{"formula": "monolayer CuSbP2Se6 with a CuInP2S6-type structure", "case": "upward-pointing dipole, relaxed from a polar starting structure", "xc": "r2SCAN+rVV10", "remark": "not checked against measurements; another form is lower than the polar one", "thickness measured from the bottom atomic plane to the top atomic plane [Å]": 3.56, "out-of-plane dipole moment per unit area P_2D (positive upward) [pC/m]": 2.35, "electrostatic potential step ΔV (upper minus lower vacuum) [V]": 0.265}